Calculations on a (001) slab of fcc Rh (9.4 Å slab) with PBEsol yield a work function of 5.20 eV. When Rh (Fm-3m) is measured, the work function is 4.65 eV. With HSE06, we obtain for a tantalum atom occupying a chromium lattice site in L12-ordered Pt3Cr (1 in every 8 substituted) (remark: doubtful: the run may have ended in a false, metastable or unconverged electronic or spin state) a density of states within about 0.4 eV of the Fermi level of 0.723 states/eV per atom, a spin polarisation near the Fermi level of 28.63 %, a net spin moment of the cell of 25.05 μB and a largest spin moment on one atom of 3.687 μB.